A magnesium–tantalum defect pair (Mg_Hf–Ta_Hf) in HfO₂ [Pca2₁, no. 29] was studied in r2SCAN (remark: the host may rearrange around Mg_Hf–Ta_Hf(+2); the host may rearrange around Mg_Hf–Ta_Hf(+1); a lower state of Mg_Hf–Ta_Hf(+2) may be missing), where its (2+/+) thermodynamic transition level above the valence band edge equals -0.06 eV.

A tin-on-sulfur antisite (Sn_S) in HfSnS₃ [Pnma, no. 62] (Wyckoff position 4c at (0.17, 0.25, 0.49), growth conditions giving the defect its lowest formation energy) was studied in r2SCAN+rVV10 with HSE06 band edges (remark: further charges may be stable), where its charge-state +4 formation energy (EF at the VB maximum) equals -0.24 eV, its charge-state +3 formation energy (EF at the VB maximum) equals 0.30 eV, its charge-state +2 formation energy (EF at the VB maximum) equals 0.94 eV, its charge-state +1 formation energy (EF at the VB maximum) equals 1.78 eV, its charge-state 0 formation energy (EF at the VB maximum) equals 2.83 eV and its charge-state -1 formation energy (EF at the VB maximum) equals 3.86 eV.

Within r2SCAN with HSE06 band edges, interstitial Na in ZrO2 [Pca21] (remark: further charges may be stable) is found to have an E_ZPL (hole capture, initial charge 0) of 4.85 eV, a reorganisation energy λ for hole capture by a centre of charge 0 of 0.98 eV, an average phonon energy for hole capture in charge state 0 of 61 meV, a lower bound to the Huang-Rhys S factor for hole capture at a centre in charge state 0 of 16.2, a classical barrier height Eb for nonradiative h⁺ capture at q = 0 of 3.79 eV and an emission peak energy for radiative hole capture in charge state 0 of 3.87 eV.

Within r2SCAN, the (11-20) surface of HfRu3Ga2 [P-3m1] (ending in HfRu3Ga2 over HfRu3Ga2) is found to have a shift of the outer Hf atoms toward the vacuum, relative to the slab midplane of -0.01 Å and a shift of the outer Ga atoms toward the vacuum, relative to the slab midplane of 0.03 Å.

Te on Sb's site in Ag2BiSbSe4 [Imma] was studied in r2SCAN with HSE06 band edges (remark: further charges may be stable), where its emission FWHM at 300 K for hole capture in charge state 0 equals 0.21 eV.

Within r2SCAN, the Ca₂ZrS₄ (010) surface [Pbam, no. 55] (outermost layer S, subsurface Zr and, on the other side, outermost layer Ca, subsurface S) is found to have a γ_avg of 0.60 J m-2, an occupied surface-state level above the bulk VBM of 0.19 eV and a mean direction-averaged surface stress (tensile positive) of 0.2 N/m.

Antimony dissolved at low concentration in CrB-type YGe was studied in r2SCAN (remark: it replaces Ge), where its enthalpy of solution at saturation equals 0.96 eV and its volume change ΔV equals 9.2 Å³ per solute atom.

Within r2SCAN+rVV10 with HSE06 band edges, the sulfur vacancy (V_S) in Ba₂BiInS₅ [Cmc2₁, no. 36] (Wyckoff position 4a (0, 0.5, 0.91)) (remark: further charges may be stable) is found to have a (2+/0) thermodynamic transition level above the valence band edge of 1.03 eV and a (2+/0) thermodynamic transition level below the conduction band edge of 1.24 eV.

Within r2SCAN, the CaIrZn₃ (110) surface [P4/nmm, no. 129] (outermost layer half a layer of CaZn, subsurface IrZn₂) is found to have a mean of the two principal surface stresses (tension positive) of 1.1 N/m.

the LaCuMgSe₃ (100) surface [P2₁/m, no. 11] (outermost layer Se, subsurface Mg) was studied in r2SCAN, where its mean of the two principal surface stresses (tension positive) equals 0.1 N/m.

Within r2SCAN, the Heusler Ni₂HfAl (100) surface (outermost layer HfAl, subsurface 2 Ni) is found to have a workfunction of 3.96 eV.

C on Sb's site in TaRuSb [F-43m] was studied in r2SCAN with HSE06 band edges, where its zero-phonon energy for electron capture at a centre of charge 0 equals 0.72 eV, its E_rel (e⁻ capture at q = 0) equals 0.25 eV, its average phonon energy for electron capture in charge state 0 equals 23 meV, its lower limit on the Huang–Rhys factor for electron capture by a center of charge 0 equals 10.6, its classical NMP barrier (e⁻ capture, initial charge state 0) equals 0.22 eV and its emission peak energy for radiative electron capture in charge state 0 equals 0.47 eV.

Cobalt on the lithium site (Co_Li) in ferroelectric LiNbO₃ [R3c, no. 161] was studied in r2SCAN with HSE06 band edges (remark: further charges may be stable), where its (4+/3+) thermodynamic transition level above the valence band edge equals 0.96 eV, its (4+/3+) thermodynamic transition level below the conduction band edge equals 4.07 eV, its (3+/2+) thermodynamic transition level above the valence band edge equals 1.48 eV, its (3+/2+) thermodynamic transition level below the conduction band edge equals 3.55 eV, its (2+/+) thermodynamic transition level above the valence band edge equals 2.71 eV and its (2+/+) thermodynamic transition level below the conduction band edge equals 2.32 eV.

Within HSE06, C on Si's site next to interstitial Fe in diamond cubic Si [Fd-3m] is found to have an Eb (Fermi energy at the valence band edge, energy released on pairing) of -0.03 eV, an Eb (Fermi energy at mid-gap, energy released on pairing) of -0.03 eV, an Eb (Fermi energy at the conduction band edge, energy released on pairing) of -0.13 eV and an Eb (neutral defects, energy released on pairing) of -0.13 eV.

Within r2SCAN, the (111) surface of La2NiRuO6 [P21/c] (ending in 4 O over O) is found to have a local magnetic moment of the topmost Ni atoms of 1.51 μ_B and a local magnetic moment of the topmost Ru atoms of 0.97 μ_B.

Within r2SCAN with HSE06 band edges, a sulfur-on-selenium antisite (S_Se) in Zn₂SeS [R3m, no. 160] (in the growth limit that most favours this defect) is found to have a midgap formation energy of 0.02 eV.

the Pr₂Ni₂Sn (101) surface [Immm, no. 71] (outermost layer Sn, subsurface Pr) was studied in r2SCAN, where its workfunction equals 4.00 eV.

the triclinic NiV₂O₆ (110) surface (outermost layer O, subsurface half a layer of O, O, V and V₂O₂) was studied in r2SCAN+U, where its surface energy γ equals 0.57 J m-2.

Within r2SCAN, a dilute N solute on B's site in V2B3 [Cmcm] (remark: with a chemical potential of -0.4 eV for the replaced atom) is found to have a heat of solution ΔH_sol from the pure element of 1.26 eV.

O on Cl's site in NbSe2Cl2 [P-1] (site 2i at 0.16 0.99 0.78) was studied in r2SCAN+rVV10 with HSE06 band edges, where its emission FWHM at 300 K for hole capture in charge state -1 equals 0.38 eV.

Within r2SCAN with HSE06 band edges, Hf vacancy in Hf3O3N2 [Cm] (site 2a at 0.06 0 0.69) is found to have a number of singly occupied orbitals in the +4 charge state of 0.00, a number of singly occupied orbitals in the +2 charge state of 0.00, a number of singly occupied orbitals in the +1 charge state of 1, a number of singly occupied orbitals in the 0 charge state of 0.00, a number of singly occupied orbitals in the -3 charge state of 1 and a number of singly occupied orbitals in the -4 charge state of 0.00.

Within HSE06, Mg on Ga's site next to Sn on Ga's site in β-Ga2O3 [C2/m] is found to have an Eb ((Mg_Ga–Sn_Ga)[+] from Mg_Ga[0] + Sn_Ga[+], energy released on pairing) of 0.18 eV and an Eb ((Mg_Ga–Sn_Ga)[0] from Mg_Ga[−] + Sn_Ga[+], energy released on pairing) of 0.48 eV.

Within HSE06, the beryllium vacancy (V_Be) in BeSiAsP [I2₁2₁2₁, no. 24] (remark: further charges may be stable) is found to have a (2+/0) thermodynamic transition level above the valence band edge of 0.01 eV, a (2+/0) thermodynamic transition level below the conduction band edge of 1.52 eV, a (0/−) thermodynamic transition level above the valence band edge of 0.58 eV, a (0/−) thermodynamic transition level below the conduction band edge of 0.95 eV, a (−/2−) thermodynamic transition level above the valence band edge of 0.94 eV and a (−/2−) thermodynamic transition level below the conduction band edge of 0.59 eV.

A silicon-on-scandium antisite (Si_Sc) in pyrochlore-type Sc₂Si₂O₇ was studied in DD-RSH-CAM, where its (+/0) thermodynamic transition level above the valence band edge equals 5.51 eV, its (+/0) thermodynamic transition level below the conduction band edge equals 1.74 eV, its (0/−) thermodynamic transition level above the valence band edge equals 6.36 eV and its (0/−) thermodynamic transition level below the conduction band edge equals 0.89 eV.

Within DD-RSH-CAM, O vacancy in BaCl2·H2O [Pnma] (remark: further charges may be stable) is found to have a (2+/0) thermodynamic transition level above the valence band edge of 3.22 eV and a (2+/0) thermodynamic transition level below the conduction band edge of 5.41 eV.

Within r2SCAN, the Y₃Ga₅ (100) surface [Pnma, no. 62] (outermost layer Ga, subsurface Ga and 2 Y) is found to have a shift of the outer Ga atoms toward the vacuum, relative to the slab midplane of -0.10 Å.

Within HSE06, the Ba₃ZrSn₂O₉ (101̄0) surface [P3̄m1, no. 164] (outermost layer half a layer of O, subsurface BaSnO, 2 O and BaZrO, from the bulk band edges) is found to have a VBM depth below vacuum of 7.18 eV.

Within HSE06, the V₂O₃ (100) surface [C2/c, no. 15] (outermost layer O, subsurface V, from the bulk band edges) is found to have a CBM depth below vacuum of 2.88 eV.

the L12 ZrIr₃ (110) surface [Pm3̄m, no. 221] (outermost layer ZrIr, subsurface 2 Ir and, on the other side, outermost layer 2 Ir, subsurface ZrIr) was studied in r2SCAN, where its γ_avg equals 2.89 J m-2 and its mean direction-averaged surface stress (tensile positive) equals 2.1 N/m.

Within r2SCAN+rVV10 with HSE06 band edges, bromine on the selenium site (Br_Se) in YPSe₃S [P1̄, no. 2] (2i Wyckoff site with reduced coordinates (0.43, 0.26, 0.38)) is found to have an emission FWHM at 300 K for hole capture in charge state 0 of 0.43 eV.

Within r2SCAN, the Ba₃P₃N₇ (010) surface [P2/c, no. 13] (outermost layer 2 Ba, subsurface N, from the bulk band edges) is found to have a CBM depth below vacuum of -1.11 eV.

the monoclinic La₂NiMnO₆ (010) surface (outermost layer 2 O, subsurface La₂NiMnO₂) was studied in r2SCAN+U, where its calculated surface gap equals 1.24 eV.